First-principles data

[r2SCAN+rVV10] tetragonal Cu2HgSnTe4 (116) (space group I-4, No. 82): E_surf = 0.49 J/m^2
[DFT (r2SCAN)] triclinic Co2Ni13 (2-10) (space group P-1, No. 2): E_surf = 2.17 J/m^2
[DFT (r2SCAN)] orthorhombic Al2N4SiZn (120) (space group Pmn21, No. 31): E_surf = 2.26 J/m^2
[DFT (r2SCAN)] monoclinic Ac2S2Te3 (10-1) (space group C2, No. 5): E_surf = 0.28 J/m^2
[DFT (r2SCAN)] monoclinic In14O15 (31-1) (space group Cm, No. 8): E_surf = 0.70 J/m^2
[DFT (r2SCAN)] rhombohedral Li2Na2Zn15 (01-11) (space group R-3m, No. 166): E_surf = 0.86 J/m^2
[r2SCAN+rVV10] monoclinic CsGeH3 (110) (space group P21/m, No. 11): E_surf = 0.19 J/m^2
[r2SCAN+rVV10] orthorhombic Ba4Bi2S (100) (space group Pbam, No. 55): E_surf = 0.43 J/m^2
[r2SCAN+rVV10] Ba2Ge2Te5 (space group Pna21), (101) surface: E_surf = 0.50 J/m^2
[DFT (r2SCAN)] orthorhombic B3NTi3 (010) (space group Cmcm, No. 63): E_surf = 2.10 J/m^2
[DFT (r2SCAN)] orthorhombic Cs2O6TeW (001) (space group Pnma, No. 62): E_surf = 0.20 J/m^2
[DFT (r2SCAN)] Be2Si2As3P (space group C2), (110) surface: E_surf = 1.13 J/m^2
[r2SCAN+rVV10] orthorhombic Cl2Cs2F2Ge (010) (space group Pnma, No. 62) (remark: perhaps lowered by a distortion): E_surf = 0.17 J/m^2
[DFT (r2SCAN)] cubic AlFeIrTi (100) (space group F-43m, No. 216), ISPIN = 1 (remark: may be polar): E_surf = 3.42 J/m^2
[DFT (r2SCAN)] tetragonal Cs4O4Sn (110) (space group P-421c, No. 114): E_surf = 0.17 J/m^2
[DFT (r2SCAN)] triclinic Bi8F6Ti (10-1) (space group P1, No. 1): E_surf = 0.12 J/m^2
[r2SCAN+D3] hexagonal (SF3)(BF4) (trifluorosulfonium tetrafluoroborate) (space group P63mc, No. 186), (10-10) face: E_surf = 0.15 J/m^2
[r2SCAN+rVV10] hexagonal AsKSi (11-20) (space group P63mc, No. 186): E_surf = 0.60 J/m^2
[DFT (r2SCAN)] trigonal Be3GeMgN4 (10-12) (space group P3m1, No. 156) (remark: may be polar): E_surf = 1.44 J/m^2
[DFT (r2SCAN)] trigonal Mg2O3Ti (11-21) (space group P31m, No. 157): E_surf = 1.28 J/m^2
[r2SCAN+rVV10] rhombohedral As3Cd3GeHg3RbS12 (11-20) (space group R3, No. 146) (remark: may be polar): E_surf = 0.55 J/m^2
[DFT (r2SCAN)] tetragonal CeO12V4 (111) (space group P4/nbm, No. 125): E_surf = 0.36 J/m^2
[r2SCAN+rVV10] monoclinic Cr3FeO12Tb4 (411) (space group P21/c, No. 14): E_surf = 1.87 J/m^2
[r2SCAN+rVV10] TlIn5P6 (space group P31m), (11-20) surface: E_surf = 0.71 J/m^2